Simulation summary

crystal  symmetry  functional  remark  E<sub>mix</sub> (ref. CaMgO<sub>4</sub> and SrMgO<sub>4</sub>, both P21/c) [meV/atom]
SrCaMg<sub>2</sub>O<sub>8</sub>  P-1  PBE  doubtful: it includes the strain energy of another functional's geometry  2.353